First-principles data

clean Cu(100), ordered monolayer of the thiol C10H5F17S (R-SH → RS* + ½ H2, R = 1H,1H,2H,2H-perfluorodecyl), 3.16 molecules per square nanometre, with 1 in the computational cell by BEEF-vdW on rev-vdW-DF2 geometries (remark: this kind of calculation missed its lab check; without the metal adatoms that real thiolates bind; such changes were mostly too negative) -> work function difference (coated minus uncoated) 0.33 eV
clean W(110), ordered monolayer of the thiol C10H5F17S (R-SH → RS* + ½ H2, R = 1H,1H,2H,2H-perfluorodecyl), 2.36 molecules per square nanometre, with 1 in the computational cell by rev-vdW-DF2 (remark: this kind of calculation missed its lab check; such changes were mostly too negative) -> work function difference (coated minus uncoated) -0.25 eV
clean (0001) facet of α-phase Al₂O₃, ordered monolayer of the alcohol C4H10O (R-OH → RO* + H*, R = butyl, H* on a surface anion), 2.56 molecules per square nanometre, with 1 in the computational cell by r2SCAN+rVV10 on rev-vdW-DF2 geometries (remark: this kind of calculation missed its lab check; such changes were mostly too negative) -> ΔΦ (vacuum level shift, no band bending) -0.51 eV
(1̄11) face of bare monoclinic HfO₂, ordered monolayer of the phosphonic acid C8H19O3P (R-PO(OH)2 → RPO3H* + H*, R = octyl, H* on a surface anion), 4.58 molecules per square nanometre, with 2 in the computational cell by r2SCAN+rVV10 on rev-vdW-DF2 geometries (remark: this kind of calculation missed its lab check; such changes were mostly too negative; a proton has passed between the heads, so the equation gives their average form) -> ΔΦ (vacuum level shift, no band bending) -1.37 eV